First-principles data

We ran r2SCAN+rVV10 on a shorted capacitor of wurtzite Al0.67Sc0.33N (0001) between RuO2-ended SrRuO3(001) electrodes (8 cation planes thick, ordered alloy with zigzag chains of the rarer cation, cubic perovskite SrRuO3 strained to fit the film, single domain, at the interface that the polarization points toward) (remark: not checked against measurements; the electrode is strained by up to 6.2%; an electrode reconstructed; an interface reacted) and found that its Sc(film)–Ru(electrode) contacts per unit interface area is 7.2 per nm², its minimum distance between Sc in the film and Ru in the electrode is 2.62 Å, its average Sc(film)–Ru(electrode) bond length is 2.95 Å, its N(film)–Sr(electrode) contacts per unit interface area is 2.4 per nm², its minimum distance between N in the film and Sr in the electrode is 2.96 Å and its average N(film)–Sr(electrode) bond length is 3.03 Å.

We ran r2SCAN+rVV10 on the Ru(0001)/w-Al0.86Sc0.14N(0001)/Ru(0001) junction in short circuit (8 cation planes thick, ordered alloy with zigzag chains of the rarer cation, hcp Ru strained to fit the film, abrupt single-domain model, at the interface that the polarization points away from) (remark: not checked against measurements) and found that its Sc(film)–Ru(electrode) contacts per unit interface area is 6.6 per nm², its minimum distance between Sc in the film and Ru in the electrode is 2.82 Å and its average Sc(film)–Ru(electrode) bond length is 3.19 Å.